| compound | symmetry | case | theory | remark | result |
|---|---|---|---|---|---|
| Mn2FeB6 | P63/mmc | - | r2SCAN | - | formation energy -0.20 eV atom⁻¹ |
| Zn2ZrGeN4 | Pm | - | r2SCAN | - | total magnetic moment per atom 0.00 μ_B/atom |
| Mn2SnGe | P2_1/m | - | r2SCAN | - | formation energy -0.08 eV atom⁻¹ |
| CuGa2AsSe2 | I-4m2 | - | HSE06 | - | calculated minimum direct energy gap 0.89 eV |
| CrV2O3F3 | Pmn2_1 | couplings: orders-hse06, transition: Curie, tesla: 5 | HSE06 fit to orders, Monte Carlo | - | Curie temperature T_C from exchange parameters fitted to HSE06 energies of magnetic configurations 136 K |
| Tc3Rh | P6_3/mmc | - | r2SCAN | - | bulk modulus K 303 GPa |
| CoRhGe | Pnma | no spin | r2SCAN | - | atomic volume 12.6 Å3/atom |
| RbScS2 | R-3m | - | HSE06 | - | calculated minimum direct energy gap 3.69 eV |
| Cs2KOsO6 | Fmm2 | - | r2SCAN | - | calculated band gap volume deformation potential 1.43 eV; pressure derivative of the band gap -37.8 meV per GPa; calculated volume deformation potential of the minimum direct band gap 0.73 eV; increase in the magnetic moments when the cell volume grows by 1% 0.01 % |
| LiZnAsSe4 | I-4 | (1 0 1) facet | r2SCAN | may be polar | γ_surf 0.29 J m-2 |
| GdIBr | P6_3mc | - | r2SCAN+rVV10 | - | ρ 6.08 g/cm3; decomposition energy (negative if stable) 12 meV/atom; cohesive energy E_c 4.15 eV atom⁻¹ |
| VFeSb | F-43m | - | r2SCAN | - | total magnetic moment per atom 0.00 μ_B/atom |
| NaSrNbVO6 | P2_1 | (1 0 2) facet | r2SCAN | - | work function 4.31 eV |
| Nb2MnB4 | Immm | (1 1 2) facet | r2SCAN | - | work function 4.31 eV |
| mullite-type Bi2Ga4O9 | - | - | r2SCANh | - | formation energy -1.85 eV atom⁻¹ |
| Cu2SiO4 | Fddd | - | r2SCAN+U | - | total magnetic moment per atom 0.00 μ_B/atom |